First-principles data

Q: What does DD-r2SCAN give for the complex formed by a nitrogen-for-oxygen substitution and the lithium interstitial (N_O–Li_i) in B4 zinc oxide (global-minimum configuration found for each charge state) (remark: not checked against measurements)?
A: The relaxation volume for q = +1, EF at the VBM is 7.3 Å³, the relaxation volume of the defect with charge +1, electron chemical potential at the CBM is 9.7 Å³, the gradient of formation energy against tensile biaxial strain, (001) plane, charge +1, p-type limit (EF at VBM) is -124 meV/%, the lowest slope of formation energy vs. tensile strain among defect orientations, uniaxial stress along [100], charge +1, Fermi level at the valence band maximum is -35 meV/% and the max ∂E_form/∂ε for [100] uniaxial stress, tension positive, maximum taken over orientations, charge state q = +1, εF = VBM is -34 meV/%.

Q: What does r2SCAN give for S at a vacancy trap site in tantalum (space group P42/mnm) (lowest-energy Ta site, S coordinated by 8 Ta) (remark: rough, from a coarse k-mesh)?
A: The V_rel is -4.7 Å³.

Q: What does DD-r2SCAN give for the complex formed by a calcium vacancy and a native fluorine interstitial (V_Ca–F_i) in fluorite calcium fluoride (global-minimum configuration found for each charge state) (remark: not checked against measurements)?
A: The relaxation volume for q = -2, EF at the VBM is 21.4 Å³ and the relaxation volume of the defect with charge -2, electron chemical potential at the CBM is -1.3 Å³.

Q: What does r2SCAN give for the complex formed by a substitutional platinum atom and the fluorine interstitial (Pt_Si–F_i) in silicon-I (global-minimum configuration found for each charge state)?
A: The relaxation volume for q = -1, EF at the VBM is 6.2 Å³, the relaxation volume of the defect with charge -1, electron chemical potential at the CBM is 9.0 Å³, the lower bound over defect orientations of the formation energy change per unit tensile biaxial strain in the (001) plane, charge -1, Fermi level at VBM is -114 meV/%, the upper bound over defect orientations of the formation energy change per unit tensile biaxial strain in the (001) plane, charge -1, Fermi level at VBM is 87 meV/%, the lowest slope of formation energy vs. tensile strain among defect orientations, uniaxial stress along [110], charge -1, Fermi level at the valence band maximum is -112 meV/% and the max ∂E_form/∂ε for [110] uniaxial stress, tension positive, maximum taken over orientations, charge state q = -1, εF = VBM is 105 meV/%.